- 4H-SiC in #186, substitutional F impurity at the C site complexed with a substitutional vanadium impurity at the Si site, 4H polytype, charge +1, spin 3/2, on the hexagonal site of C and the quasi-cubic site of Si, about C1 symmetry, nucleus: Si with 3 C at 1.85 to 1.87 Å, 3.16 Å from the atom with the most spin: PBEsol on HSE06 geometries (remark: this charge is never the stable one; a state with opposed spins is lower; the ground state is unsure; the isotropic part lacks core polarization) ²⁹Si Fermi contact term -65.4 MHz, axial component b of the ²⁹Si hyperfine tensor (A∥ = a + 2b) -16.4 MHz